Computed values

- orthorhombic IrSi (101) deposited on tetragonal AlInAs2 (001) [zincblende (100)]: r2SCAN+rVV10 with HSE06 band edges (remark: this method failed a lab check: a barrier's change between two metals on one substrate) n-type Schottky barrier 0.509 eV, p-type Schottky barrier 0.889 eV
- cubic InP (100) with a hexagonal InGaO3 (11-20) overlayer, lattice match 2: r2SCAN+rVV10 with HSE06 band edges valence band step from InP to InGaO3 -2.19 eV, conduction band step from InP to InGaO3 -0.277 eV
- tetragonal YSi2 (001) on top of tetragonal Cu2ZnGeSe4 (001): r2SCAN+rVV10 (remark: this method failed a lab check: work of separation) W_sep 1.31 J m⁻²
- ZrSi2/AlSb (001) interface: r2SCAN with HSE06 band edges (remark: this method failed a lab check: a barrier's change between two contacts on one III–V crystal; this method failed a lab check: a barrier's change between two nitrides or other such compounds on Si or Ge) n-type Schottky barrier 0.674 eV, p-type Schottky barrier 0.897 eV
- I-4m2 KGa3(110) on F-43m InP(111)A, fit 2: r2SCAN+rVV10 W_sep 1.23 J m⁻², minimum distance across the interface d_min 2.43 Å, interface dipole Δ -1.94 eV
- cubic GaN (110) on top of hexagonal LiO (10-12), lattice match 2: r2SCAN+rVV10 W_sep 2.10 J m⁻², minimum distance across the interface d_min 1.92 Å, interface dipole Δ 1.44 eV
- body-centered cubic Nb (100) on top of rhombohedral Ga2O3 (01-12): r2SCAN+rVV10 (remark: this method failed a lab check: work of separation) W_sep 2.81 J m⁻²
- tetragonal Ba4Sb2O (001) with a HfO2 (010) [Pbca] overlayer: r2SCAN+rVV10 with HSE06 band edges valence band step from Ba4Sb2O to HfO2 -4.21 eV, conduction band step from Ba4Sb2O to HfO2 0.842 eV